First-principles data

Ga6Sb3Se2S (space group C2/m) by hybrid DFT (HSE06) (remark: doubtful: the cell and its end members may not have kept one structure) -> mixing enthalpy with respect to R-3m Ga2SbSe and R-3m Ga2SbS 1.131 meV/atom